First-principles data

PuCu2Si2 (space group I4/mmm), (100) surface, 3.9 Å film by LDA (remark: not the ground state) → net moment 1.04 μB/atom
TeO$_{2}$ (tellurium(IV) oxide) (space group C2/c, no. 15), Sc-for-Te substitution (ScTe), 1 in 8 by rVV10 → calculated widest gap near the Fermi level 2.508 eV, calculated gap between filled and empty levels 0.000 eV; vs experiment: undoped TeO2 (α, P41212): optical gap = 3.75 eV
Ca$_{2}$Mg$_{4}$Zn (space group R-3m, no. 166) by r2SCAN → lattice constant a 5.253 Å, lattice constant c 22.27 Å, density 2.273 g/cm³, mean distance to the nearest neighbour 2.993 Å, shortest distance between two atoms 2.869 Å
La$_{8}$As$_{4}$Sb$_{3}$P (space group I4/mmm, no. 139) by r2SCAN → density 5.936 g/cm³, mean distance to the nearest neighbour 3.130 Å, lattice constant a 8.941 Å, lattice constant c 12.65 Å, mean distance from Sb to its 6 nearest neighbours 3.190 Å, mean distance from P to its 6 nearest neighbours 3.078 Å
ZnAl (space group P4/mmm, no. 123), Cu-for-Zn substitution (CuZn), 1 in 16 by HSE06 (remark: doubtful) → substitution energy -0.35 eV
Ru$_{4}$FeGa$_{5}$ (space group P4/mmm, no. 123) by PBEsol → volume 13.1 Å³/atom
(101)-oriented ZrNi$_{2}$Ge$_{3}$ surface (space group I4/mmm, no. 139), 7.7 Å film by r2SCAN → mean distance to the nearest neighbour 2.385 Å, distance between the film's outermost nuclei 7.559 Å, shortest distance between two atoms 2.256 Å
Sn6GeSi3 (space group R3m) by vdW-DF2 (remark: doubtful) → density of states within about 0.4 eV of the Fermi level 0.129 states/eV per atom
Ti2Ni3Cu3 (space group R32) by r2SCAN → energy of formation -0.26 eV/atom
ordered AgTe$_{0.5}$S$_{1.5}$ (space group Cc, no. 9) by r2SCAN → mean electron mass 0.54 m_e
HfNb5C4 (space group C2/m), (100) surface, 19.9 Å film by mBEEF → work function 4.25 eV
rhombohedral Ba$_{2}$BiTaO$_{6}$, Pt-for-Bi substitution (PtBi), 1 in 4 by r2SCAN+rVV10 → net spin moment of the cell 1 μB, largest spin moment on one atom 0.706 μB
W2S3Te (space group P2/m), neutral Te-on-W antisite (next to 5 S and 1 Te), 24-atom cell by LAK (remark: doubtful: the moment doesn't fit the electron count, so bands are partly filled on this k-mesh) → net spin moment of the cell 0.595 μB, largest spin moment on one atom 0.211 μB
MgH$_{4}$O$_{2}$At$_{2}$ (space group C2/m, no. 12), neutral O vacancy (VO), 36-atom cell, from the pure elements by r2SCAN → defect formation energy 3.67 eV
HfWSi (space group Pnma, no. 62), Sb-for-Si substitution (SbSi), 1 in 8 by PBEsol → density of states within about 0.4 eV of the Fermi level 0.449 states/eV per atom
Pd$_{3}$Au$_{3}$Ag$_{3}$In$_{5}$Sn (space group R3, no. 146) by PBEsol → energy of formation -0.22 eV/atom
PuWC$_{2}$ (space group Pnma, no. 62) by MS0 → density of states within about 0.4 eV of the Fermi level 1.277 states/eV per atom, largest spin moment on one atom 4.186 μB
Ti3W5O16 (space group P1) by PBEsol (remark: doubtful: the cell and its end members may not have kept one structure) → energy of mixing from TiO2 and WO2 in the P21/c structure -10.70 meV/atom
AlVO$_{4}$ (aluminium orthovanadate) (space group Pnc2, no. 30), S-for-O substitution (S$_{O}$) (next to 2 Al and 1 V), 1 in 16 by HSE06 → substitution energy 3.78 eV
Ag2TeI6 (space group R-3) by HSE06+D3 → bulk modulus 11 GPa
(001)-oriented clinopyroxene CaFeGe$_{2}$O$_{6}$ surface, 10.4 Å film by r2SCAN → mean distance to the nearest neighbour 1.824 Å, distance between the film's outermost nuclei 9.327 Å, shortest distance between two atoms 1.717 Å
Sr$_{4}$PoS$_{3}$ (space group Pm-3m, no. 221) by SG4 → mean electronic relative permittivity 5.411, long-wavelength refractive index (mean over directions) 2.326, birefringence (extraordinary less ordinary index) 0.000
(010)-oriented double perovskite LiLa$_{2}$NbO$_{6}$ surface, 8.6 Å film by HSE06 → calculated band gap 4.78 eV
CuSbSe (space group P2$_{1}$3, no. 198) by r2SCAN → density of states within about 0.4 eV of the Fermi level 0.479 states/eV per atom